Computed values

- Ge₈S₄TeSe₃ (Cm): revPBE (remark: doubtful: it includes the strain energy of another functional's geometry) alloy formation enthalpy from the Pmn21 parent compounds Ge₂SSe and Ge₂STe 4.305 meV atom⁻¹